{"compound": "Ti5Sc3N8", "space_group": "R-3m", "method": "r²SCAN", "bulk modulus [GPa]": 264}
{"compound": "FeMnLa3Se7", "space_group": "P6_3", "method": "the calculation of canting by spin-orbit coupling (symmetry alone)", "angle of spin canting [degrees]": 0.00, "weak moment m_WFM per magnetic atom [Bohr magnetons]": 0.000, "weak magnetisation μ0M [mT]": 0}
{"compound": "SrCd2P2", "space_group": "P-3m1", "method": "r²SCAN", "energy liberated on incorporation of O2 [eV per molecule]": 7.83, "first-step O2 uptake by mass [%]": 11.4}
{"compound": "Zr3C2Bi", "space_group": "P6_3/mmc", "method": "r²SCAN", "E_f [eV atom⁻¹]": -0.9}